Calculated properties

* Ta5ZrB6 (space group C2/m, no. 12), +2% biaxial strain in (001), no Poisson relaxation: PBEsol electronic DOS in a window of about ±0.4 eV centered on the Fermi energy 0.218 states/eV per atom, strain energy E_s 17.25 meV/atom, avg. in-plane stress (+ = tension) 11.05 GPa
* Co6PdPt5 (space group Immm, no. 71), +0.8% isotropic strain within the (001) plane: PBEsol electronic DOS in a window of about ±0.4 eV centered on the Fermi energy 1.175 states/eV per atom, spin polarisation near the Fermi level -58.11 %, largest atomic spin magnetic moment 1.891 Bohr magnetons, avg. in-plane stress (+ = tension) 2.469 GPa
* In4Cu4AgPd3 (space group P3m1, no. 156): r²SCAN electronic DOS in a window of about ±0.4 eV centered on the Fermi energy 0.314 states/eV per atom
* Fe2Co2Ni5Au3 (space group Cm): HSE06 electronic DOS in a window of about ±0.4 eV centered on the Fermi energy 0.295 states/eV per atom, spin polarisation near the Fermi level -30.43 %, largest atomic spin magnetic moment 3.458 Bohr magnetons
* Cu2C3S3 (space group P-1), at 12 GPa: HSE06 electronic DOS in a window of about ±0.4 eV centered on the Fermi energy 0.184 states/eV per atom
* Pt5SSe4Te5 (space group P3m1, no. 156), -0.5% isotropic strain within the (0001) plane: rev-vdW-DF2 electronic DOS in a window of about ±0.4 eV centered on the Fermi energy 0.389 states/eV per atom, strain energy E_s 0.578 meV/atom, avg. in-plane stress (+ = tension) -0.829 GPa
* GaAlHgNi3 (space group Pmmm, no. 47), -0.5% isotropic strain within the (001) plane: PBEsol electronic DOS in a window of about ±0.4 eV centered on the Fermi energy 0.473 states/eV per atom, strain energy E_s 0.357 meV/atom, avg. in-plane stress (+ = tension) -0.933 GPa
* TiRuSi (space group Pnma), -4.5% biaxial strain in the (001) plane, other dimensions held: r²SCAN electronic DOS in a window of about ±0.4 eV centered on the Fermi energy 0.449 states/eV per atom, strain energy E_s 81.36 meV/atom, avg. in-plane stress (+ = tension) -22.55 GPa
* V9O17 (space group P-1, no. 2), +0.75% isotropic strain within the (001) plane: PBEsol electronic DOS in a window of about ±0.4 eV centered on the Fermi energy 0.544 states/eV per atom, spin polarisation near the Fermi level 72.81 %, largest atomic spin magnetic moment 1.063 Bohr magnetons
* FeCu12In3 (space group P4/mmm), +4.5% uniaxial strain along [100]: HSE06 electronic DOS in a window of about ±0.4 eV centered on the Fermi energy 0.248 states/eV per atom, spin polarisation near the Fermi level -12.36 %, largest atomic spin magnetic moment 3.301 Bohr magnetons
* C18H12CuS12 (space group P-1, no. 2), +0.75% isotropic strain within the (010) plane: rVV10 electronic DOS in a window of about ±0.4 eV centered on the Fermi energy 0.141 states/eV per atom, strain energy E_s 0.141 meV/atom, avg. in-plane stress (+ = tension) 0.248 GPa
* SnGePb4 (space group P-3m1, no. 164): HSE12 electronic DOS in a window of about ±0.4 eV centered on the Fermi energy 0.184 states/eV per atom
* Bi3Sn4In4Sb (space group P-43m, no. 215), under an applied pressure of 1.5 GPa: PBEsol (remark: doubtful) electronic DOS in a window of about ±0.4 eV centered on the Fermi energy 0.317 states/eV per atom
* BiSn4Ga2As (space group P1, no. 1): LDA electronic DOS in a window of about ±0.4 eV centered on the Fermi energy 0.179 states/eV per atom
* WMoNb2S6Se2 (space group P1, no. 1), -3% isotropic strain within the (001) plane: r²SCAN+D3(BJ) (remark: doubtful: the cells may differ in a second way, such as a distortion that only some of them made, so their differences needn't come from the stated change) electronic DOS in a window of about ±0.4 eV centered on the Fermi energy 0.449 states/eV per atom, strain energy E_s 17.51 meV/atom
* In6GaAlN6Sb2 (space group Cm, no. 8): r²SCAN electronic DOS in a window of about ±0.4 eV centered on the Fermi energy 0.184 states/eV per atom
* AgPSe (space group Pnma, no. 62), +0.8% isotropic strain within the (001) plane: PBEsol electronic DOS in a window of about ±0.4 eV centered on the Fermi energy 0.174 states/eV per atom, strain energy E_s 0.550 meV/atom, avg. in-plane stress (+ = tension) 0.529 GPa
* C12H16Cl2AuN4O2 (space group P-1): r²SCAN+D4 (remark: doubtful: the average over energy may be far from the value at the Fermi level itself, and can even change the other way) electronic DOS in a window of about ±0.4 eV centered on the Fermi energy 0.074 states/eV per atom
* GaAs5 (space group Cc, no. 9), under an applied pressure of 6 GPa: LDA electronic DOS in a window of about ±0.4 eV centered on the Fermi energy 0.321 states/eV per atom
* Ti3Zr2Ge4 (space group P21/c, no. 14), under an applied pressure of 8 GPa: PBEsol electronic DOS in a window of about ±0.4 eV centered on the Fermi energy 0.579 states/eV per atom
* Hf3Zr2VN6 (space group P3m1), +2% biaxial strain in the (0001) plane, other dimensions held: HISS electronic DOS in a window of about ±0.4 eV centered on the Fermi energy 0.256 states/eV per atom, strain energy E_s 18.63 meV/atom, avg. in-plane stress (+ = tension) 12.60 GPa
* MoMg2N3 (space group C2/c, no. 15): AM05 electronic DOS in a window of about ±0.4 eV centered on the Fermi energy 0.178 states/eV per atom
* TiUCsTe5 (space group Pmma, no. 51), +2.4% isotropic strain within the (001) plane: PBEsol electronic DOS in a window of about ±0.4 eV centered on the Fermi energy 0.928 states/eV per atom, spin polarisation near the Fermi level 62.50 %, largest atomic spin magnetic moment 1.761 Bohr magnetons, avg. in-plane stress (+ = tension) 1.358 GPa
* Sn3Nb2Ge (space group Fdd2, no. 43), uniaxial [001] strain of +2.4%, laterally clamped: r²SCAN electronic DOS in a window of about ±0.4 eV centered on the Fermi energy 0.501 states/eV per atom, strain energy E_s 6.797 meV/atom, stress along the uniaxial loading direction (positive for tension) 3.861 GPa